At the PBEsol level, Ag substituting for Au (site 4 of 4) in Au9CuIn2 [P4/mmm] (1 in 18) shows a substitutional energy of -0.02 eV.
At the r2SCAN level, Se substituting for As (site 4 of 4) in In3Ga3As4Sb2 [Pm] (1 in 8) (remark: doubtful) shows a substitutional energy of 0.07 eV.